Simulation summary

scalar-relativistic CCSD(T) predicts that the carbon–ruthenium neutral-atom pair in isolation (lowest state identified, atoms colliding head-on, vs. initial relative kinetic energy) (remark: not checked against measurements) has a distance of closest approach at 1 eV of 1.226 Å, a distance of closest approach at 3 eV of 1.192 Å, a distance of closest approach at 10 eV of 1.108 Å, a distance of closest approach at 30 eV of 0.977 Å, a distance of closest approach at 100 eV of 0.795 Å and a distance of closest approach at 300 eV of 0.606 Å.

scalar-relativistic r2SCAN gives the rhodium–bismuth neutral-atom pair in isolation (lowest state identified, atoms colliding head-on, vs. initial relative kinetic energy) (remark: not checked against measurements; lacks spin-orbit coupling, which matters here) a distance of closest approach at 1 eV of 1.985 Å, a distance of closest approach at 3 eV of 1.900 Å, a distance of closest approach at 10 eV of 1.740 Å, a distance of closest approach at 30 eV of 1.537 Å and a distance of closest approach at 100 eV of 1.269 Å.

scalar-relativistic MP2 predicts that the scandium–palladium neutral-atom pair in isolation (lowest state identified, atoms colliding head-on, vs. initial relative kinetic energy) (remark: not checked against measurements) has a distance of closest approach at 1 eV of 1.636 Å, a distance of closest approach at 3 eV of 1.570 Å, a distance of closest approach at 30 eV of 1.260 Å, a distance of closest approach at 100 eV of 1.022 Å, a distance of closest approach at 300 eV of 0.806 Å and a distance of closest approach at 1000 eV of 0.592 Å.

scalar-relativistic MP2 gives the chlorine–lanthanum neutral-atom pair in isolation (lowest state identified, atoms colliding head-on, vs. initial relative kinetic energy) (remark: not checked against measurements) a distance of closest approach at 1000 eV of 0.590 Å and a distance of closest approach at 3000 eV of 0.4024 Å.

scalar-relativistic PBE0 gives an isolated pair of neutral P and Zr atoms (lowest electronic state found, head-on collision, by centre-of-mass energy) (remark: not checked against measurements) a distance of closest approach at 1000 eV of 0.525 Å and a distance of closest approach at 3000 eV of 0.3516 Å.

scalar-relativistic ωB97M-V predicts that a single gas-phase pair of neutral Y atoms (lowest state identified, atoms colliding head-on, vs. initial relative kinetic energy) (remark: not checked against measurements) has a distance of closest approach at 1 eV of 2.150 Å, a distance of closest approach at 3 eV of 1.980 Å, a distance of closest approach at 10 eV of 1.743 Å, a distance of closest approach at 30 eV of 1.479 Å, a distance of closest approach at 100 eV of 1.178 Å and a distance of closest approach at 300 eV of 0.910 Å.

scalar-relativistic Hartree-Fock predicts that the zinc–tantalum neutral-atom pair in isolation (lowest state identified, atoms colliding head-on, vs. initial relative kinetic energy) (remark: not checked against measurements) has a distance of closest approach at 300 eV of 0.869 Å, a distance of closest approach at 1000 eV of 0.653 Å and a distance of closest approach at 3000 eV of 0.4783 Å.

scalar-relativistic MP2 predicts that an isolated pair of neutral Cu and Ge atoms (lowest electronic state found, head-on collision, by centre-of-mass energy) (remark: not checked against measurements) has a distance of closest approach at 1000 eV of 0.562 Å.

scalar-relativistic LDA predicts that the potassium–gallium neutral-atom pair in isolation (lowest state identified, atoms colliding head-on, vs. initial relative kinetic energy) (remark: not checked against measurements) has a distance of closest approach at 1 eV of 2.146 Å, a distance of closest approach at 3 eV of 1.902 Å, a distance of closest approach at 10 eV of 1.575 Å, a distance of closest approach at 30 eV of 1.284 Å, a distance of closest approach at 100 eV of 0.983 Å and a distance of closest approach at 300 eV of 0.728 Å.

scalar-relativistic CCSD(T) predicts that the krypton–niobium neutral-atom pair in isolation (lowest state identified, atoms colliding head-on, vs. initial relative kinetic energy) (remark: not checked against measurements) has a distance of closest approach at 1000 eV of 0.637 Å and a distance of closest approach at 3000 eV of 0.458 Å.

scalar-relativistic PBE0 gives an isolated pair of neutral Ge and As atoms (lowest electronic state found, head-on collision, by centre-of-mass energy) (remark: not checked against measurements) a distance of closest approach at 1000 eV of 0.588 Å and a distance of closest approach at 3000 eV of 0.4094 Å.

scalar-relativistic r2SCAN predicts that the aluminum–chlorine neutral-atom pair in isolation (lowest state identified, atoms colliding head-on, vs. initial relative kinetic energy) (remark: not checked against measurements) has a distance of closest approach at 1000 eV of 0.4131 Å and a distance of closest approach at 3000 eV of 0.2491 Å.

scalar-relativistic LDA predicts that the krypton–indium neutral-atom pair in isolation (lowest state identified, atoms colliding head-on, vs. initial relative kinetic energy) (remark: not checked against measurements) has a distance of closest approach at 1000 eV of 0.674 Å and a distance of closest approach at 3000 eV of 0.4753 Å.

scalar-relativistic Hartree-Fock predicts that the magnesium–zirconium neutral-atom pair in isolation (lowest state identified, atoms colliding head-on, vs. initial relative kinetic energy) (remark: not checked against measurements) has a distance of closest approach at 1 eV of 2.402 Å, a distance of closest approach at 3 eV of 2.067 Å, a distance of closest approach at 10 eV of 1.666 Å, a distance of closest approach at 30 eV of 1.327 Å, a distance of closest approach at 100 eV of 1.001 Å and a distance of closest approach at 300 eV of 0.720 Å.

scalar-relativistic ωB97M-V predicts that the titanium–lead neutral-atom pair in isolation (lowest state identified, atoms colliding head-on, vs. initial relative kinetic energy) (remark: not checked against measurements; lacks spin-orbit coupling, which matters here) has a distance of closest approach at 1 eV of 2.151 Å, a distance of closest approach at 3 eV of 2.001 Å, a distance of closest approach at 10 eV of 1.739 Å, a distance of closest approach at 30 eV of 1.471 Å and a distance of closest approach at 100 eV of 1.163 Å.

scalar-relativistic MP2 gives an isolated pair of neutral Li and Co atoms (lowest electronic state found, head-on collision, by centre-of-mass energy) (remark: not checked against measurements) a distance of closest approach at 1 eV of 1.507 Å, a distance of closest approach at 3 eV of 1.316 Å, a distance of closest approach at 10 eV of 1.050 Å, a distance of closest approach at 30 eV of 0.821 Å, a distance of closest approach at 100 eV of 0.603 Å and a distance of closest approach at 300 eV of 0.4151 Å.

scalar-relativistic LDA gives the oxygen–niobium neutral-atom pair in isolation (lowest state identified, atoms colliding head-on, vs. initial relative kinetic energy) (remark: not checked against measurements) a distance of closest approach at 1000 eV of 0.4338 Å and a distance of closest approach at 3000 eV of 0.2832 Å.

scalar-relativistic CCSD(T) gives the nitrogen–bromine neutral-atom pair in isolation (lowest state identified, atoms colliding head-on, vs. initial relative kinetic energy) (remark: not checked against measurements; less sure, as one determinant describes the pair poorly) a distance of closest approach at 1000 eV of 0.3987 Å and a distance of closest approach at 3000 eV of 0.2519 Å.

scalar-relativistic ωB97M-V gives the scandium–nickel neutral-atom pair in isolation (lowest state identified, atoms colliding head-on, vs. initial relative kinetic energy) (remark: not checked against measurements) a distance of closest approach at 1 eV of 1.589 Å, a distance of closest approach at 3 eV of 1.486 Å, a distance of closest approach at 10 eV of 1.320 Å, a distance of closest approach at 30 eV of 1.133 Å, a distance of closest approach at 100 eV of 0.902 Å and a distance of closest approach at 300 eV of 0.697 Å.

scalar-relativistic MP2 predicts that the vanadium–thallium neutral-atom pair in isolation (lowest state identified, atoms colliding head-on, vs. initial relative kinetic energy) (remark: not checked against measurements; lacks spin-orbit coupling, which matters here) has a distance of closest approach at 1 eV of 2.139 Å, a distance of closest approach at 3 eV of 1.968 Å, a distance of closest approach at 10 eV of 1.717 Å, a distance of closest approach at 30 eV of 1.447 Å and a distance of closest approach at 100 eV of 1.143 Å.

scalar-relativistic r2SCAN predicts that the magnesium–bromine neutral-atom pair in isolation (lowest state identified, atoms colliding head-on, vs. initial relative kinetic energy) (remark: not checked against measurements; the basis may hold a barely bound electron too tightly) has a distance of closest approach at 300 eV of 0.697 Å.

scalar-relativistic CCSD(T) gives an isolated pair of neutral Al and W atoms (lowest electronic state found, head-on collision, by centre-of-mass energy) (remark: not checked against measurements; lacks spin-orbit coupling, which matters here) a distance of closest approach at 1 eV of 1.942 Å, a distance of closest approach at 3 eV of 1.809 Å, a distance of closest approach at 10 eV of 1.573 Å, a distance of closest approach at 30 eV of 1.311 Å and a distance of closest approach at 100 eV of 1.034 Å.

scalar-relativistic r2SCAN gives an isolated pair of neutral P and S atoms (lowest electronic state found, head-on collision, by centre-of-mass energy) (remark: not checked against measurements) a distance of closest approach at 1 eV of 1.490 Å, a distance of closest approach at 3 eV of 1.444 Å, a distance of closest approach at 10 eV of 1.333 Å, a distance of closest approach at 30 eV of 1.165 Å, a distance of closest approach at 100 eV of 0.901 Å and a distance of closest approach at 300 eV of 0.638 Å.

scalar-relativistic PBE0 gives the cadmium–osmium neutral-atom pair in isolation (lowest state identified, atoms colliding head-on, vs. initial relative kinetic energy) (remark: not checked against measurements) a distance of closest approach at 300 eV of 0.980 Å, a distance of closest approach at 1000 eV of 0.741 Å and a distance of closest approach at 3000 eV of 0.545 Å.